Simulation summary

According to PBEsol, Eu2NiPdZn2Al4 in Amm2 has an E_mix (ref. EuNiZnAl2 and EuPdZnAl2, both I4mm) of 0.496 meV atom⁻¹, a Hill-averaged Poisson ratio of 0.319, a vL (polycrystal) of 4.435 km/s, an aggregate shear-wave velocity VS of 2.287 km/s and a θD from elastic constants of 288.5 K.